We ran DFT (r2SCAN) on GdAg2In (Fm-3m) and found that its E_f is -0.38 eV per atom. We ran r2SCAN, from the Fermi surface on beta-HTa2 and found that its directionally averaged Drude plasma energy is 5.95 eV. When calcite-type BFeO3 is calculated with r2SCAN+U, with HSE06's ε∞, the static ε_r is 13.9. When LiCdPO4 (Pna21) is calculated with at 0 K, r2SCAN, the maximum clamped Pockels coefficient r^S is 1.31 pm/V, the maximum ratio of clamped n³r to the dielectric constant in the field direction is 0.55 pm/V and the n³r^S in the optimum orientation is 6.2 pm/V.